r2SCAN ΔSCF run on wurtzite gallium nitride (space group #186), (In(Ga) + F(N)) complex, charge 0, atom: In with 3 N at 2.17 to 2.19 Å, 1 F at 2.74 Å and 1 Ga at 2.80 Å, part of the defect (remark: such values missed their lab check, which had only other elements) finished: core-level In 3d binding-energy shift (relative to In on Ga's site at charge 0) = -0.50 eV, initial-state part of the In 3d shift (relative to In on Ga's site at charge 0) = -0.16 eV, final-state (screening) part of the In 3d shift (relative to In on Ga's site at charge 0) = -0.34 eV
HSE06 ΔSCF on r2SCAN geometries run on amorphous In-Ga-O with In:Ga = 1:5, In atom (neighbours O at 2.11, 2.14, 2.16, 2.24, 2.34 and 2.36 Å; nearest metal Ga at 3.14 Å; 3.28 Å from the defect) at interstitial H (charge +1; as a hydroxyl; nearest metals Ga at 2.3 Å, Ga at 2.5 Å, In at 2.8 Å, Ga at 2.8 Å and In at 3.3 Å) (remark: not checked against measurements; a learned potential made the glass; includes a lasting rearrangement of the glass; without the cell's charged background, about 0.2 eV higher per unit of positive charge) finished: core-level In 3d binding-energy shift (relative to its element's mean in the defect-free film) = 0.19 eV
HSE06 ΔSCF run on a-SiO₂/a-InGaZnO₄ stack, In atom (bonded to 4 O at 1.98 to 2.32 Å; 2.9 Å from the defect's centre; 1.6 Å into the amorphous SiO2 from the interface) at an O vacancy with added N (charge +5; 0.5 Å into the amorphous InGaZnO4 from the interface) in a stack (remark: atoms' shifts narrowly missed their lab check; one small model of the interface; includes a wider rearrangement of the stack; an unsure alignment; atoms move off their sites; the passivant doesn't stay bonded at the defect) finished: core-level In 3d binding-energy shift (relative to the same atom without the defect) = 2.12 eV
LAK ΔSCF on r2SCAN geometries run on amorphous indium gallium zinc oxide with an atomic ratio of In:Ga:Zn = 1:3:2, In atom (with a share of the trapped electrons; neighbours O at 2.12, 2.14, 2.21 and 2.33 Å; nearest metal In at 2.91 Å; 1.77 Å from the defect) at an O vacancy (charge 0; the missing O was bonded to 2 In and 1 Ga; nearest metals In at 1.3 Å, In at 1.8 Å, Ga at 2.9 Å, Zn at 3.3 Å and Zn at 3.5 Å) (remark: not checked against measurements; a learned potential made the glass) finished: core-level In 3d binding-energy shift (relative to its element's mean in the defect-free film) = -0.26 eV
HSE06 ΔSCF on r2SCAN geometries run on amorphous In-Ga-O with In:Ga = 2:1, In atom (with a share of the trapped electrons; neighbours O at 2.09, 2.11 and 2.25 Å; nearest metal In at 2.89 Å; 1.64 Å from the defect) at an O vacancy (charge 0; the missing O was bonded to 3 In; nearest metals In at 1.6 Å, In at 1.9 Å, In at 2.3 Å, In at 3.3 Å and In at 3.5 Å) (remark: not checked against measurements; a learned potential made the glass) finished: core-level In 3d binding-energy shift (relative to its element's mean in the defect-free film) = -0.42 eV
r2SCAN ΔSCF run on amorphous In-Zn-O with In:Zn = 1:2, In atom (with a share of the trapped electrons; neighbours O at 2.14, 2.15, 2.19 and 2.43 Å; nearest metal Zn at 2.61 Å; 1.64 Å from the defect) at an O vacancy (charge 0; the missing O was bonded to 1 In and 3 Zn; nearest metals Zn at 1.6 Å, In at 1.6 Å, Zn at 2.2 Å, Zn at 2.8 Å and In at 3.3 Å) (remark: not checked against measurements; a learned potential made the glass; it may ionize in a larger cell) finished: core-level In 3d binding-energy shift (relative to its element's mean in the defect-free film) = -0.38 eV
r2SCAN ΔSCF on HSE06 geometries run on a-HfO₂/a-InGaZn₄O₇ stack, In atom (bonded to 1 H at 1.80 Å and 4 O at 2.11 to 2.17 Å; bonded to the added H; 1.8 Å into the amorphous InGaZn4O7 from the interface) at an O vacancy with added 2 H (charge +2; 1.4 Å into the amorphous InGaZn4O7 from the interface) in a stack (remark: atoms' shifts narrowly missed their lab check; one small model of the interface; includes a wider rearrangement of the stack; atoms move off their sites) finished: core-level In 3d binding-energy shift (relative to the mean line inside the amorphous InGaZn4O7 without the defect) = -0.23 eV
r2SCAN ΔSCF on HSE06 geometries run on amorphous Al2O3 on amorphous In3GaZn2O8, In atom (bonded to 4 O at 2.04 to 2.32 Å and 1 Zn at 2.95 Å; 2.0 Å from the defect's centre; 7.0 Å into the amorphous In3GaZn2O8 from the interface) at an O vacancy (charge 0; 5.2 Å into the amorphous In3GaZn2O8 from the interface) in a stack (remark: atoms' shifts narrowly missed their lab check; one small model of the interface) finished: core-level In 3d binding-energy shift (relative to the mean line inside the amorphous In3GaZn2O8 without the defect) = -0.11 eV